Computed values

[ωB97M-V/SMD//B3LYP-D4 with 12 explicit outer waters and a learned potential's vibrations] aqueous conversion of [Ce(C6H8N3O2)(H2O)7]²⁺ (tricapped trigonal prismatic, doublet, ligand bound by 1 amine N and 1 carboxyl O, protonated at ring N) to [Ce(C6H8N3O2)(H2O)6]²⁺ (tricapped trigonal prismatic, doublet, ligand bound by 1 amine N, 1 carboxyl O and 1 ring N, protonated at ring N), balanced by liquid water; ligand, in any protonation state: L-histidinate (remark: not checked against measurements; unsure by about 10 kJ/mol): ΔG°(25 °C) = 16.0 kJ mol⁻¹
[RPBE on r2SCAN geometries] MoC (space group P-6m2, no. 187), solute Ge atoms, Δμ_i ≤ 0 and vacancy E_f ≥ 0 as the only bounds on the rich limits, no limits from other compounds (remark: the same calculation in r2SCAN missed its lab check; this route is in doubt): equilibrium E_a for Mo-vacancy-assisted diffusion from the ground-state site, Mo-rich = 9.12 eV, equilibrium activation energy Q for diffusion via Mo vacancies in the C-rich limit, measured from its lowest-energy site = 8.02 eV
[PBEsol ΔSCF on HSE06 geometries] heteroepitaxial Si0.5Ge0.5 on Si(001) constrained to the substrate's in-plane lattice constant, Si atom (bonded to 2 Si at 2.37 to 2.50 Å and 1 Ge at 2.42 Å; 2.0 Å from the defect's centre; 2.1 Å into the Si0.5Ge0.5 from the interface) at a Ge vacancy (charge -1; spin moment 1 μB; 3.5 Å into the Si0.5Ge0.5 from the interface) in a stack (remark: atoms' shifts narrowly missed their lab check; one small model of the interface; the mean of any spin-split line; includes a move of the unpaired electrons, which photoemission may not show; the frozen core made Si's shifts 12% too large in test molecules): Si 2p binding energy shift referenced to the average in the interior of defect-free Si0.5Ge0.5 = -0.15 eV
[ωB97X-D3(BJ)] gas-phase reaction Ir(acac)(cod) + H2O2 → Ir(OOH)(cod) + acacH, Hacac: acetylacetone (enol), acac: acetylacetonate, cod: 1,5-cyclooctadiene (remark: a species has a lower, rearranged form; a species is a high-lying singlet, not what would really form): entropy of reaction at 298 K and 1 bar = 28.5 J/(mol K), zero-point vibrational energy contribution to the heat of reaction = 0.5 kJ mol⁻¹
[r2SCAN] P_In defect near the interface between Al2O3 and In-terminated InP(001), 0.4 Å into the InP from interface 1, the upper cation-terminated (001) face of InP against Al2O3, site bonded to 3 O + 2 P (remark: one site in one model; a metastable level in HSE06; includes a wider rearrangement of the stack; the same calculation in HSE06 missed its lab check): +2/+1 CTL relative to the InP VBM = 0.92 eV
[r2SCAN] zinc-blende GaAs (space group F-43m, no. 216), H_i-Se_As associate, M_tot = 0 μ_B at q = +2, M_tot = 1 μ_B at q = +1, metastable state at q = +1 (remark: one charge is never the lowest (negative U); the pair isn't bound at some charges): mass-weighted displacement ΔQ between charge states +2 and +1 = 2.94 amu^½ Å, largest single-atom relaxation between charge states +2 and +1 = 0.21 Å
[r2SCAN] RuTi (space group Pm-3m, no. 221), Y_Ru (remark: not checked against measurements; may not be converged with the cell's size): Y impurity formation energy, referenced to bulk Y and bulk Ru = 4.77 eV
[PBEsol ΔSCF on r2SCAN+rVV10 geometries] hydroxylated alpha-phase Al2O3 (0001) with 15.3 × 10¹⁴ bridging OH groups per cm², C atom (in C12H30HfN3; bonded to 2 H, N and C; one of 6 alike) of the adsorbed product of the step O-H* + Hf(NEt2)4 → O-Hf(NEt2)3* + HNEt2, adsorbate coverage of 0.73 per nm² (remark: not checked against measurements; the product may have lower forms): core-level C 1s binding-energy shift (relative to C bonded to 2 H, N and C in gaseous Hf(NEt2)4, a mean over 8 such atoms) = -1.48 eV
[r2SCAN] N on Si's site with added H near the interface of nitrided SiO2 on Si(001), 7.6 Å from interface 1 on the Si side (remark: one site in one model; shallow levels aren't counted; the passivant doesn't stay bonded at the defect): single stable charge state over the full range of E_F in the Si gap = 0.00 e
[r2SCAN+rVV10] one Cd atom on free-standing monolayer 1H-MoTe2 with two Te vacancies, one in each face and as close as they can be, where it lands (remark: this method missed its lab check): vertical distance from the sheet midplane = 2.54 Å
[r2SCAN molecular dynamics] HfO2, Hf primary knock-on atom (PKA), monoclinic baddeleyite, a < b < c, β = 99°, 7-fold coordinated by O, 192-atom cell at 0 K, recoil about 3° off [001] and 31° from the nearest bond direction, path passing 1.1 Å from the O atom 1.8 Å ahead, single trajectory at 39.1 eV recoil energy: excess potential energy over the defect-free crystal at t = 8.18 fs = 3.32 eV, excess potential energy over the defect-free crystal at t = 13.46 fs = 6.79 eV, excess potential energy over the defect-free crystal at t = 18.91 fs = 9.20 eV, excess potential energy over the defect-free crystal at t = 27.51 fs = 14.35 eV, excess potential energy over the defect-free crystal at t = 40.96 fs = 14.49 eV, excess potential energy over the defect-free crystal at t = 61.93 fs = 19.52 eV
[rev-vdW-DF2] NH2 adsorbed on Mo(110) precovered with 3.6 PF3 per nm², 1.12 nm² cell (remark: this method missed its lab check on clean surfaces): formation energy ΔE_f with respect to gaseous NH3 and H2 = -1.39 eV, weakening of adsorption relative to the clean surface (positive if weaker) = -0.15 eV
[DD-PBE0 on HSE06 geometries] 4H-SiC (space group P63mc), F on C's site next to vanadium (V, which isn't a vacancy) on Si's site, 4H polytype, charge +2, spin 1, on the hexagonal site of C and the quasi-cubic site of Si, about C1 symmetry, nucleus: Si with 4 C at 1.87 to 1.90 Å, 3.14 Å from the atom with the most spin, mean of 2 alike: local spin population from Voronoi analysis = 0.011 electrons
[HISS] bixbyite In2O3 (space group Ia-3), Hg on In's site, on the In site with 6 O neighbours at a mean 2.19 Å, net spin 1 μB at charge 0 and 0 μB at charge -1 (remark: this method missed its lab check): (0/-1) charge transition level above the VBM = 1.86 eV, (0/-1) charge transition level below the CBM = 1.69 eV
[r2SCAN with a full core hole] amorphous InGaZnO4 (cooled at 270 K/ps), O atom (neighbours In at 2.03 Å (which has 5 O), In at 2.04 Å (5 O), In at 2.36 Å (6 O); 3.99 Å from the defect) at an O vacancy (charge 0; the missing O was bonded to 1 In, 1 Ga and 2 Zn; nearest metals In at 1.6 Å, Zn at 1.8 Å, Ga at 2.3 Å, Zn at 2.8 Å and Ga at 3.4 Å) (remark: such values missed their lab check; a learned potential made the glass): O K-edge onset energy relative to that of the same atom in the defect-free cell = -0.14 eV, defect-induced shift of the same atom's O K-edge absorption centroid = 0.13 eV
[RPBE on rescaled rev-vdW-DF2 geometries] Si-terminated ZrSi2(021) slab with Ta substituted at one Si site 5.6 Å below the surface, lattice parameters c < a < b, Ta relaxed off-site (remark: the same calculation in rev-vdW-DF2 missed its lab check on pure metals): ΔE_sub (Ta from Ta(s), Si to Si(s)) = 1.85 eV
[transition-state theory on RPBE//r2SCAN+rVV10] m-ZrO2(-111), clean surface, etch step *OH + *OH → *O + H2O(g) (H2O forming from OH and a neighbouring OH; once the site has reacted with 2 HCl), surface area of 1.33 nm² per cell (remark: not checked against measurements; the initial surface may have a lower form; the products lie above the transition state): lg(k/s⁻¹) for passage over the barrier at 25 °C = -10.8, lg(k/s⁻¹) for passage over the barrier at 250 °C = -0.5, lg(k/s⁻¹) for passage over the barrier at 600 °C = 5.0
[PBE0-D3(BJ) on r2SCAN+rVV10 geometries] hydrogenated amorphous silicon carbon nitride (SiCN:H) with 21 at.% H (model composition Si46N32C26H28), reaction Si-H + H2 → Si-H + H2 of one molecule with one Si-H bond, for a single site chosen for its low-energy transition state, bond length 1.47 Å, the Si under attack bound to 1 H, 2 N and 1 C and the departing H to 1 Si (remark: barely checked against measurements; the glass is a bond-switching model; this glass's gap and easiest reactions may be those of defects; probably about 0.2 eV too low, to judge by coupled cluster on molecules; the highest of 2 saddles; the H passes by way of another atom): reaction barrier measured from the free molecule and the empty glass = 2.05 eV, ΔE‡ relative to the molecule's lowest minimum beside the bond = 1.37 eV
[r2SCAN] Os2Al3 (space group I4/mmm, no. 139), free-standing wire, 0.44 nm across and running along [110],, 5-atom Al3Os2 repeat unit (remark: partly reconstructed from the ideal cut; magnetic here, unlike the bulk, perhaps spuriously): mean change in bond length after relaxation, relative to the as-cut structure = 4.3 %, largest center-to-center distance between atoms across the nanowire = 3.5 Å
[r2SCAN with HSE06 band edges] zeta-Nb2O5, B_O, 8f position, CN = 2 (Nb), average neighbour distance 1.94 Å (remark: a lower state may be missing; an unsure finite-size correction): zero-phonon line for hole capture in charge state +4 = 3.24 eV, relaxation energy E_rel (hole capture, initial charge +4) = 0.55 eV, ⟨ħω⟩ (h⁺ capture, initial q = +4) = 88 meV, Huang–Rhys factor S (lower bound, hole capture, q = +4) = 6.3, crossing-point barrier for nonradiative multiphonon hole capture by the center in charge state +4 = 3.25 eV, full width at half maximum of the emission band at 300 K for hole capture at charge +4 = 0.54 eV
[harmonic transition-state theory on r2SCAN+rVV10//rev-vdW-DF2] reaction Ir(CH2CHCHCH2)(Cp)* → Ir(CH2CHCHCH2)* + (Cp)* on Ir(100) (remark: the same calculation in rev-vdW-DF2 missed its lab check on barriers; no saddle was found on the path): log10(k_f/s⁻¹) at 200 °C = 10.1, log10(k_f/s⁻¹) at 300 °C = 10.6, log10(k_f/s⁻¹) at 400 °C = 11.0, log10 of the reverse rate constant in s⁻¹ at 300 °C, per site at unit coverages = -29.4, reactive sticking coefficient at 300 °C (log10) = 0.0
[r2SCAN+rVV10] NH2/OH/NH-terminated a-Si2N2O (1.7, 3.4 and 3.4 groups/nm², respectively), etch step (*N)(*O)2Si(NH2) + HF(g) + H2O(g) → (*O)2SiF(NH2) + *NH + H2O(g) (HF breaking the Si-N back bond, with H2O as the proton's relay), attack on the 1.72 Å bond of the Si with pre-reaction bonds to O (1.63, 1.64 Å) and N (1.71, 1.72 Å), in a cell of 1.18 nm² (remark: one patch of a glass that a learned potential made; one site of one small amorphous model; the surface is metastable, as it has a lower form): vacuum-referenced highest occupied eigenvalue of the slab prior to the step = -5.58 eV, energy of the lowest unoccupied state of the initial slab, referenced to vacuum = -1.14 eV
[HSE06] rhombohedral LaAlO3 (space group R-3c), vanadium (V, which isn't a vacancy) on Al's site, net spin 1 μB at charge +1 and 2 μB at charge 0: (+1/0) charge transition level above the VBM = 2.71 eV, (+1/0) charge transition level below the CBM = 2.75 eV
[PBEsol on r2SCAN geometries] nickel interstitial in amorphous Ta2O5, total charge +2, sample mean over the set of cells (remark: not checked against measurements; a learned potential made the glass): barrier to diffuse 10 Å from its lowest-energy site = 1.43 eV